{"formula": "lutetium-doped Hf0.5Zr0.5O2 in the polar Pca2_1 phase, Lu on 12.5% of cation sites with compensating V_O on 3.12% of O sites", "case": "unstressed, disorder represented by a single Hf14Zr14Lu4O62 quasirandom cell", "xc": "PBEsol", "remark": "not checked against measurements", "calculated bandgap (counting any defect levels) [eV]": 3.73}
{"formula": "amorphous SiO2 with a methylated surface, used as a model of SiOCH, having 2.8 Si-CH3 and 1.4 OH per square nanometer", "case": "reaction [C7H5O2]* + Ru(EtCp)2 → EtCp* + [C7H5O2]Ru(EtCp) (Ru(EtCp)2 = bis(ethylcyclopentadienyl)ruthenium) at a full inhibitor layer of benzoic acid (bound by PhCOOH + OH* → C7H5O2* + H2O; 0.7 per nm²), 1.45 nm² supercell", "xc": "rev-vdW-DF2//r²SCAN+rVV10", "remark": "not checked against measurements; a higher saddle may lie on the way; from a constrained structure, not a true saddle; one patch of a glass that a learned potential made; the slab may have a lower form", "transition-state energy relative to the separated reactants [eV]": 3.25, "Ea from the adsorbed state [eV]": 4.00}
{"formula": "amorphous InGaZnO4 of low density (5.24 g/cm³)", "case": "Zn atom (bonded to 4 O at 1.90 to 2.13 Å), defect-free, quenched sample 5", "xc": "r²SCAN with semicore states", "remark": "such values missed their lab check; a learned potential made the glass", "⁶⁷Zn C_Q [MHz]": -21.7}
{"formula": "alpha-Al2O3", "sg": "R-3c", "case": "Sb on Al's site, charge -1, spin 1/2, about C3 symmetry, nucleus: O with 3 Al at 1.80 to 1.90 Å, 2.61 Å from the atom with the most spin, mean of 3 alike", "xc": "r²SCAN on HSE06 geometries", "¹⁷O NQCC [MHz]": 2.80, "Voronoi spin population of the atom [electrons]": 0.059}
{"formula": "wurtzite Al0.75Sc0.25N with 8.33% In on the cation sublattice", "case": "zero stress, single Al32Sc12In4N48 SQS, homogeneous polarization switching via the nonpolar h-BN-like phase", "xc": "HSE06 on r²SCAN+rVV10 geometries", "calculated bandgap (at the transition state) [eV]": 3.24}
{"formula": "HfSiO4", "sg": "I41/amd", "case": "N on O's site next to N on O's site, charge 0, atom: N with 1 N at 1.53 Å, 1 Si at 1.69 Å and 1 Hf at 2.06 Å, part of the defect", "xc": "r²SCAN ΔSCF", "remark": "such values missed their lab check", "N 1s core-level shift with respect to N_O in the -1 charge state [eV]": 2.53, "N 1s initial-state CLS vs. N_O (q = -1) [eV]": 2.42, "final-state contribution to the N 1s core-level shift relative to N on the O site in charge state -1 [eV]": 0.11}
{"formula": "4H-SiC", "sg": "P63mc, No. 186", "case": "chlorine–vacancy complex (ClC–VSi), 4H polytype, charge +1, spin 1, on the hexagonal site of Si and the quasi-cubic site of C, about Cs symmetry, nucleus: Cl with 3 Si at 2.26 to 2.29 Å, part of the defect, 3.05 Å from the atom with the most spin", "xc": "DD-PBE0 on HSE06 geometries", "remark": "the isotropic part lacks core polarization", "a_iso(³⁵Cl) [MHz]": -8.25, "A_aniso(³⁵Cl) (A∥ = A_iso + 2A_aniso) [MHz]": -0.15}
{"formula": "a 5-atom Ru cluster on bare β-Mo2N(001)", "case": "lowest form found, unreacted with the surface", "xc": "PBEsol", "remark": "the same calculation in r2SCAN+rVV10 missed its lab check", "E/atom above the bulk metal [eV]": 1.29, "cohesive energy per atom of the adsorbed cluster, including its bonding to the surface, vs. free atoms (positive = bound) [eV]": 6.48}